Computed values

Calculations on the reaction O-[C10H23Si]* + MoCl5 → O-MoCl4* + [C10H23Si]Cl at a full inhibitor layer of (dimethylamino)dimethyl(octyl)silane (bound by SiMe2(nOct)(NMe2) + H* → SiC10H23* + C2H7N; 2.8 per nm²) on a-SiO2 with a surface OH coverage of 4.1 per nm² (1.45 nm² cell) with r2SCAN+rVV10 (remark: one patch of a glass that a learned potential made; the slab has a lower form) yield an atoms-in-molecules (AIM) charge of the reacting O atom at the transition state of -1.54 e, an atoms-in-molecules (AIM) charge of the reacting Si atom at the transition state of 2.88 e, an atoms-in-molecules (AIM) charge of the reacting Mo atom at the transition state of 2.16 e and an atoms-in-molecules (AIM) charge of the reacting Cl atom at the transition state of -0.58 e.